| Compound | Theory | Spin magnetic moment of Co [μB] |
|---|---|---|
| C15 Co2Ta | RPBE | 0.43 |